With DD-PBE0 on HSE06 geometries, we obtain for Pt at the Al position in w-AlN (charge +1, spin 1, about C3v symmetry, nucleus: Al with 4 N at 1.88 to 1.94 Å, 3.22 Å from the atom with the most spin, mean of 3 alike) (remark: the isotropic part lacks core polarization) an a_iso(²⁷Al) of 4.08 MHz and a ²⁷Al dipolar hyperfine coupling b (A∥ = a_iso + 2b) of 0.55 MHz.